Calculated properties

| crystal | symmetry | case | theory | remark | result |
|---|---|---|---|---|---|
| ZnHf2Zr3Ta2O16 | P1 | temperature: 300, mass of: Zn, mass: 200.6 | Boltzmann equation in r2SCAN, with Zn's mass set to 200.6 | - | mean lattice thermal conductivity at 300 K by the Boltzmann equation in r2SCAN, with one element's mass changed 2.83 W/(m K); lattice thermal conductivity in its best direction at 300 K by the Boltzmann equation in r2SCAN, with one element's mass changed 3.30 W/(m K); lattice thermal conductivity in its worst direction at 300 K by the Boltzmann equation in r2SCAN, with one element's mass changed 2.30 W/(m K); ratio of the best direction's lattice thermal conductivity to the worst's at 300 K by the Boltzmann equation in r2SCAN, with one element's mass changed 1.43; mean lattice thermal conductivity with one isotope of each element at 300 K by the Boltzmann equation in r2SCAN, with one element's mass changed 2.85 W/(m K); mean width of the phonons, as a share of their frequency, at 300 K by the Boltzmann equation in r2SCAN, with one element's mass changed 2.46 % |
| Y2MgHf6O16 | R-3 | temperature: 300, grain: 20, mass of: Y, mass: 178.5 | Boltzmann equation in r2SCAN, with Y's mass set to 178.5 | - | mean lattice thermal conductivity at 300 K by the Boltzmann equation in r2SCAN, with one element's mass changed 3.55 W/(m K); mean lattice thermal conductivity with one isotope of each element at 300 K by the Boltzmann equation in r2SCAN, with one element's mass changed 3.55 W/(m K); mean width of the phonons, as a share of their frequency, at 300 K by the Boltzmann equation in r2SCAN, with one element's mass changed 3.90 %; share of the lattice thermal conductivity that is tunnelling between modes at 300 K by the Boltzmann equation in r2SCAN, with one element's mass changed 19.00 %; share of the heat-carrying phonons' scattering that is by four-phonon collisions at 300 K by the Boltzmann equation in r2SCAN, with one element's mass changed 5.0 %; free path beyond which half of the heat is carried at 300 K by the Boltzmann equation in r2SCAN, with one element's mass changed 30.9 nm |
| pyrite-type PdF2 | - | temperature: 300, mass of: Pd, mass: 58.7 | Boltzmann equation in r2SCAN, with Pd's mass set to 58.7 | without scattering by spins | mean lattice thermal conductivity at 300 K by the Boltzmann equation in r2SCAN, with one element's mass changed 10.52 W/(m K); lattice thermal conductivity in its best direction at 300 K by the Boltzmann equation in r2SCAN, with one element's mass changed 10.52 W/(m K); lattice thermal conductivity in its worst direction at 300 K by the Boltzmann equation in r2SCAN, with one element's mass changed 10.52 W/(m K); ratio of the best direction's lattice thermal conductivity to the worst's at 300 K by the Boltzmann equation in r2SCAN, with one element's mass changed 1.00; mean lattice thermal conductivity with one isotope of each element at 300 K by the Boltzmann equation in r2SCAN, with one element's mass changed 10.63 W/(m K); lattice thermal conductivity along a at 300 K by the Boltzmann equation in r2SCAN, with one element's mass changed 10.52 W/(m K) |
| RuAsP | Pmn2_1 | temperature: 300, mass of: As, mass: 31.0 | Boltzmann equation in r2SCAN, with As's mass set to 31 | - | mean lattice thermal conductivity at 300 K by the Boltzmann equation in r2SCAN, with one element's mass changed 35.50 W/(m K); lattice thermal conductivity in its best direction at 300 K by the Boltzmann equation in r2SCAN, with one element's mass changed 37.84 W/(m K); lattice thermal conductivity in its worst direction at 300 K by the Boltzmann equation in r2SCAN, with one element's mass changed 32.59 W/(m K); ratio of the best direction's lattice thermal conductivity to the worst's at 300 K by the Boltzmann equation in r2SCAN, with one element's mass changed 1.16; mean lattice thermal conductivity with one isotope of each element at 300 K by the Boltzmann equation in r2SCAN, with one element's mass changed 38.05 W/(m K); mean width of the phonons, as a share of their frequency, at 300 K by the Boltzmann equation in r2SCAN, with one element's mass changed 0.40 % |